Calculated properties

Crystal; Space group; Method; Formation energy [eV/atom]
U₂Cu₄Sb₅; I4/mmm, no. 139; PET-OMat-S (machine-learned potential); -0.14